Calculated properties

According to r²SCAN, the ReCuAl2 (101) surface (P4/mmm) has a surface formation energy of 2.02 J m-2.

At the a learned potential level, ordered HgSe0.5S0.5 (I-42d) shows an energy of the lowest competing structure found in a search relative to this crystal (both relaxed with a machine-learning potential, not DFT) of 0.0 meV atom⁻¹.